Computed values

r2SCAN+rVV10 predicts that the reaction MoCl5 → MoCl5* (between the inhibitors) at a full inhibitor layer of butanal (bound by butanal → C4H7O* + ½ H2; 3.8 per nm²) on clean (0001) surface of ruthenium (1.57 nm² cell) (remark: not checked against measurements; the adsorbed precursor is ionized, so this holds only at about one per cell; the top may be a constrained point on the way into the layer) has a reaction barrier from the adsorbed state of 0.04 eV.

HSE06-D3(BJ)//r2SCAN+rVV10 with a CCSD(T) cluster correction gives the etch step (*N)2(*NH)SiBr + HF(g) + H2O(g) → (*N)2SiBrF···*NH2 + H2O(g) (HF adding across the Si-N back bond (to *NH), with H2O as the proton's relay) on NH2/NH-terminated β-Si3N4(0001) (6.0 NH2/nm², 6.0 NH/nm²) (1.50 nm² cell) (remark: r2SCAN+rVV10 missed its lab check on barriers) an activation energy E_a with respect to the adsorbed reactant state of 1.77 eV and an E_TS (relative to separated reactants) of 0.73 eV.

rev-vdW-DF2//r2SCAN+rVV10 predicts that the reaction SiH3* → SiH2* + H* (decomposition of an adsorbed fragment; the group's H moves to a surface Si atom that is three or more bonds from its site, and its Si atom bonds to a surface Si atom that is two bonds from its site) at the two atoms of one dimer (Si-SiH3 and Si-H) on otherwise uncovered silicon (001) surface with 2×1 periodicity (2.36 nm² cell) (remark: r2SCAN+rVV10 missed its lab check on barriers; a bare dimer is flat rather than buckled in some state; a spin crossing wasn't calculated) has a reaction barrier of 1.07 eV and a reverse activation barrier E_a(rev) of 1.42 eV.

optB88-vdW//r2SCAN+rVV10 gives the reaction BuSH → SBu* + H* (by S-H scission, opening one of the surface's Si-N bonds; BuSH = butanethiol) on a-Si2N2O (NH2: 1.7 nm⁻², OH: 3.4 nm⁻², NH: 3.4 nm⁻²) (1.18 nm² cell) (remark: r2SCAN+rVV10 missed its lab check on barriers; its edge-sharing tetrahedra may be unusually reactive; one patch of a glass that a learned potential made; the slab has a lower form) a reaction barrier from the adsorbed state of 1.41 eV and an apparent activation energy relative to the separated reactants of 0.56 eV.

rev-vdW-DF2//r2SCAN+rVV10 predicts that the reaction O-H* + MoOCl4 → O-MoOCl3* + HCl on amorphous WO3 with 4.1 OH per nm² (a model of tungsten's native oxide) (1.46 nm² cell) (remark: r2SCAN+rVV10 missed its lab check on barriers; a lower path may exist; one patch of a glass that a learned potential made; the saddle may be that of another motion) has a reaction barrier from the adsorbed state of 0.73 eV and an apparent activation energy relative to the separated reactants of -0.06 eV.

RPBE//r2SCAN+rVV10 predicts that the reaction Br* + H* → HBr(g) (recombinative desorption) at neighbouring atoms of two dimers in one row (Ge-Br and Ge-H) on otherwise uncovered germanium (001) surface with 2×1 periodicity (2.56 nm² cell) (remark: r2SCAN+rVV10 missed its lab check on barriers; no saddle was found) has a reaction barrier of 1.29 eV.

rev-vdW-DF2//r2SCAN+rVV10 predicts that the reaction Mo(C6H6)2 → Mo(C6H6)* + C6H6 at a full inhibitor layer of acetylacetone (enol) (bound by Hacac + OH* → C5H7O2* + H2O; 3.6 per nm²) on a-Al2O3 with an OH site density of 7.2 sites/nm² (1.11 nm² cell) (remark: not checked against measurements; a higher saddle may lie on the way; from a constrained structure, not a true saddle; one patch of a glass that a learned potential made; the slab has a lower form) has a reaction barrier from the adsorbed state of 4.74 eV.

r2SCAN+rVV10 predicts that the reaction Ge2H6 → Ge2H5* + H* (with the H going to the surface's O, opening one of the surface's Si-O bonds) on dried a-SiO2 with strained, exposed Si sites and 1.4 free OH/nm² (1.45 nm² cell) (remark: this method missed its lab check on barriers; one patch of a glass that a learned potential made; the slab has a lower form) has a reaction barrier from the adsorbed state of 1.32 eV and an apparent activation energy relative to the separated reactants of 0.80 eV.

r2SCAN+rVV10 predicts that the reaction TiCl3* → TiCl2* + Cl* (further dissociation; following TiCl4 → TiCl3* + Cl*; the grafted Ti is bonded to three Rh of the surface) on clean rhodium (111) surface (0.99 nm² cell) (remark: not checked against measurements; r2SCAN+rVV10's magnetism here may be an artefact) has a reaction barrier of 0.09 eV and a reverse activation barrier E_a(rev) of 0.00 eV.

RPBE//r2SCAN+rVV10 predicts that the reaction (O)2Hf(NMe2)2* + H2O → (O)2Hf(NMe2)(OH)* + HNMe2 (co-reactant's ligand exchange; following O-H* + Hf(NMe2)4 → O-Hf(NMe2)3* + HNMe2 and then O-H* + O-Hf(NMe2)3* → (O)2Hf(NMe2)2* + HNMe2; the grafted Hf is bonded to four O of the surface) on hydroxylated HfO2 (monoclinic) (-111), 2.3 terminal + 2.3 bridging OH/nm^2 (1.31 nm² cell) (remark: r2SCAN+rVV10 missed its lab check on barriers; the barrier may be largely the molecule's release from another site) has an energy barrier measured from the adsorbed state of 0.50 eV, a TS energy vs. separated reactants of -0.12 eV, a reverse activation energy from the adsorbed products of 1.00 eV and an overall activation energy, largest rise from any state to a later one, with desorption included of 0.54 eV.

r2SCAN+rVV10 predicts that the etch step CF3I(g) → CF3 (on 1 O and 1 Ti) + I (on 1 Ti) (CF3I breaking its C-I bond) on bare tetragonal SrTiO3(001), TiO2-ended (1.21 nm² cell) (remark: not checked against measurements) has an energy barrier from the adsorbed state of 1.98 eV, an E_TS relative to the separated reactants of 1.39 eV, a barrier height for the reverse reaction of 4.02 eV and an overall barrier height, max(E_j − E_i) for state j after state i of 1.98 eV.

r2SCAN on r2SCAN+rVV10 geometries gives the reaction Si-Si + NH3 → Si-NH2 + H-Si of one molecule with one Si-Si bond in a-Si:H with 10 at.% H (H12Si108 model) (at one 2.49 Å bond picked for a low transition state, with the attacked Si bonded to 4 Si, and the leaving Si to 4 Si at angles of 82°, 111° and 132° to the bond) (remark: barely checked against measurements; a learned potential made the glass; probably about 0.2 eV too low, to judge by coupled cluster on molecules; the highest of 2 saddles) a barrier height from the molecule's lowest-energy configuration adjacent to the bond of 0.48 eV.

HSE06-D3(BJ)//r2SCAN+rVV10 predicts that the reaction Mo(CO)6 → Mo(CO)5* + CO on AlN(0001) with 3/4 ML NH2 and 1/4 ML NH3 on the top-layer Al atoms (1.00 nm² cell) (remark: r2SCAN+rVV10 missed its lab check on barriers; the polar slab has an unscreened field) has a reaction barrier from the adsorbed state of 1.37 eV and an apparent activation energy relative to the separated reactants of 0.89 eV.

r2SCAN+rVV10 predicts that the reaction Ru(dmbd)(CO)3 → Ru(dmbd)(CO)2* + CO* (dissociative adsorption; dmbd = 2,3-dimethylbutadiene) on clean molybdenum (110) surface (1.12 nm² cell) (remark: this method missed its lab check on barriers) has an energy barrier measured from the adsorbed state of 0.38 eV, a TS energy vs. separated reactants of -5.22 eV and a reverse activation barrier E_a(rev) of 0.36 eV.

optB88-vdW//r2SCAN+rVV10 gives the reaction Ru(tmm)(CO)3 → Ru(tmm)(CO)2* + CO* (Ru(tmm)(CO)3 = tricarbonyl(trimethylenemethane)ruthenium) at a full inhibitor layer of N,N-dimethylaniline (bound by PhNMe2 → C8H10N* + ½ H2; 2.2 per nm²) on bare (100) face of TiN (1.78 nm² cell) (remark: not checked against measurements; its electronic state is in doubt) a reaction barrier from the adsorbed state of 1.96 eV.

r2SCAN+rVV10 gives the reaction Si2H6(g) + H* → Si2H5* + H2(g) (exchange with a surface group; the molecule's Si atom gives one of its own H atoms to the leaving group, and takes the surface's) at a surface Ge atom next to Si on hydrogen-covered silicon (001) 2×1 surface (2.36 nm² cell) (remark: not checked against measurements) an energy barrier measured from the adsorbed state of 2.18 eV, a TS energy vs. separated reactants of 1.84 eV, a reverse activation energy from the adsorbed products of 2.32 eV and an overall activation energy, largest rise from any state to a later one, with desorption included of 2.18 eV.

HSE06-D3(BJ)//r2SCAN+rVV10 gives the reaction MoOF5* + H2 → MoHOF4* + HF on amorphous TiO2 with 4.1 OH per nm², carrying the product of O-H* + MoF6 → O-MoF5* + HF (with that O pulled off the surface in the product's settled form) (1.46 nm² cell) (remark: not checked against measurements; one patch of a glass that a learned potential made; the adsorbed and transition states count from slightly different forms of the surface; the precursor's own reaction is doubtful; the reference surface relaxed to a lower form; the surface rearranged as it relaxed) a reaction barrier from the adsorbed state of 1.53 eV.

RPBE//r2SCAN+rVV10 predicts that the etch step *WOCl3 + *Cl → WOCl4(g) (the W is an adatom, and takes Cl from the terrace) on (110) surface of tungsten carrying 3.5 Cl per nm² on the terrace (1.13 nm² cell) (remark: not checked against measurements; the products lie above the transition state; the saddle covers only part of the step; the saddle may be that of another motion) has an activation energy from the initial state of 0.78 eV and an overall energy barrier, desorption included (largest energy rise from any state to any later state) of 3.38 eV.

r2SCAN+rVV10 predicts that the etch step *NbO + *Cl → NbOCl(g) (the Nb is an adatom, and takes Cl from the terrace) on (110) surface of niobium carrying 4.9 Cl per nm² on the terrace (1.23 nm² cell) (remark: not checked against measurements; the saddle may be that of another motion) has an activation energy E_a of 0.43 eV and a reverse activation energy from the adsorbed products of 0.56 eV.

ωB97M-V//r2SCAN+rVV10 predicts that the reaction O-HfCl3* + H2O → O-HfCl2(OH)* + HCl (co-reactant's ligand exchange; following O-H* + HfCl4 → O-HfCl3* + HCl; the grafted Hf is bonded to two O and one OH of the surface) on hydroxylated monoclinic ZrO2(001), with 7.5 bridging OH per nm² (1.07 nm² cell) (remark: r2SCAN+rVV10 missed its lab check on barriers; a higher saddle may lie on the way; a lower path may exist; other bonds change too; the barrier may be largely the molecule's release from another site) has an energy barrier measured from the adsorbed state of 1.07 eV, a TS energy vs. separated reactants of -0.19 eV, a barrier for the back reaction out of an intermediate of 0.89 eV and an overall activation energy, largest rise from any state to a later one, with desorption included of 1.20 eV.

rev-vdW-DF2//r2SCAN+rVV10 predicts that the reaction O-H* + Sn(tBu)(NMe2)3 → O-Sn(tBu)(NMe2)2* + HNMe2 (first ligand exchange) on hydroxylated wz-ZnO(0001) with 5.6 bridging OH per nm² (1.08 nm² cell) (remark: r2SCAN+rVV10 missed its lab check on barriers; the polar slab has an unscreened field) has an energy barrier measured from the adsorbed state of 0.11 eV, a TS energy vs. separated reactants of -1.42 eV, a reverse activation energy from the adsorbed products of 0.63 eV and an overall activation energy, largest rise from any state to a later one, with desorption included of 0.42 eV.

r2SCAN+rVV10 predicts that the etch step *AlH2 + *H → AlH3(g) (the Al is an adatom, and takes H from the terrace) on Al(111) with 0.9 H per nm² on its terrace (1.10 nm² cell) (remark: not checked against measurements; a higher saddle may lie on the way; the saddle may be that of another motion) has an activation energy E_a of 0.05 eV, a reverse activation energy from the adsorbed products of 0.59 eV and an overall energy barrier, desorption included (largest energy rise from any state to any later state) of 1.51 eV.

rev-vdW-DF2//r2SCAN+rVV10 gives the reaction O-H* + O-GaMe2* → (O)2GaMe* + CH4 (later ligand exchange; following O-H* + GaMe3 → O-GaMe2* + CH4; the grafted Ga is bonded to one O and one OH of the surface) on hydroxylated β-Ga2O3(010), with 5.8 terminal OH and 5.8 bridging OH per nm² (1.37 nm² cell) (remark: r2SCAN+rVV10 missed its lab check on barriers) a reaction barrier of 0.77 eV and a reverse activation energy from the adsorbed products of 1.27 eV.